Calculated properties

TPSS run on HgPbS2 [P-4m2, tetragonal] (remark: doubtful: the cell and its end members may not have kept one structure) finished: enthalpy of mixing ΔH_mix from the F-43m end members HgS and PbS = 28.10 meV atom⁻¹